## Ni5PtSn2 intermetallic (space group I4/mmm, no. 139)
r2SCAN results
E_f: -0.18 eV per atom

## magnesium rhodium beryllium boride (Mg2Rh5BeB2) (space group P4/mbm, no. 127)
r2SCAN results
E_f: -0.64 eV per atom